Simulation summary

When InAlB2P4 (Pmm2) (P = 5 GPa) is calculated with r2SCAN+D3(BJ), the computed band-gap energy is 0.5 eV. When Mg3Hg2ZnTe6 (P3m1) is calculated with DFT-HSE06, the computed band-gap energy is 1.0 eV. When Ni2CuAl (Fmmm) is calculated with r2SCAN-L, the computed band-gap energy is 0.0 eV. When TlAlS2 (I4/mcm) is calculated with AM05, the computed band-gap energy is 0.0 eV. We ran DFT-PBEsol on NaO (P-62m) and found that its computed band-gap energy is 1.9 eV. We ran mBJ on BiSb3Se4Te2 (R3m) and found that its computed band-gap energy is 0.6 eV. When rock-salt AgCl (+1.6% strain applied along the [111] axis) is calculated with DFT-HSE06 (remark: doubtful: the pseudopotential, basis or grid may have caused an error), the computed band-gap energy is 1.7 eV. In experiments on unstrained AgCl (Fm-3m), the band gap is 3.27 eV (indirect). We ran DFT-PBEsol on La2YTi (Pmmm) and found that its computed band-gap energy is 0.0 eV. We ran MS2 on LiZrRhSn (F-43m) and found that its computed band-gap energy is 1.4 eV. When HfNbCGa (P6_3mc) is calculated with OFR2, the computed band-gap energy is 0.0 eV. We ran DFT-r2SCAN on Au3N (Pm-3m) and found that its computed band-gap energy is 0.4 eV. When In3Ga3Al2As8 (R3m) is calculated with HISS+SOC, the computed band-gap energy is 1.0 eV. We ran DFT-HSE06 on LaNi (P2_1/m) and found that its computed band-gap energy is 0.0 eV. When LaNi (Cmcm) is measured, the band gap is 0 eV (a metal, no gap). When ZnGa2SiAs4 (I-42m) is calculated with OFR2, the computed band-gap energy is 1.0 eV. We ran DFT-PBEsol on In2GaAlSb4 (I-4) and found that its computed band-gap energy is 0.2 eV. We ran DFT-HSE06 on Mg4RhCu (P4/mmm) and found that its computed band-gap energy is 0.0 eV.